Formula & Symmetry & Method & Remark & Mixing energy relative to PdCu and PtCu in the Pm-3m structure [meV/atom] \\
\hline
PdPtCu$_2$ & P4/mmm, No. 123 & PET-OMAD-S (machine-learned potential) & doubtful: the cell and its end members may not have kept one structure & -15.03 \\